{"formula": "Ru(0001) with one top-layer Ru atom replaced by Nb", "xc": "RPBE on rescaled rev-vdW-DF2 geometries", "remark": "the same calculation in rev-vdW-DF2 missed its lab check on pure metals", "Nb-for-Ru substitution energy vs. solid niobium and ruthenium [eV]": -0.85, "solute segregation energy (zero at the corresponding site 4.2 Å deep, negative where this site is more stable) [eV]": -0.36}
{"formula": "Hf substituting for one Si atom in the top layer of Si/Ti-terminated Ti5Si3(0001)", "xc": "r2SCAN+rVV10 on rescaled rev-vdW-DF2 geometries", "remark": "the same calculation in rev-vdW-DF2 missed its lab check on pure metals; the slab may have a lower magnetic state", "Hf-for-Si substitution energy vs. solid hafnium and silicon [eV]": 3.07, "solute segregation energy (zero at the corresponding site 5.1 Å deep, negative where this site is more stable) [eV]": -1.01}